| Formula | Method | Remark | ΔE$_{seg}$ (reference: same defect in bulk NiSi, negative = segregation favored) [eV] |
|---|---|---|---|
| diffusion of the pair of substitutional Cl and a vacancy on Ni sites along the (110) twin boundary in MnP-type NiSi | DFT (PBEsol) | not checked against measurements; may depend on the cell's width; the defect's lowest form includes an antisite, and might come apart | -0.87 |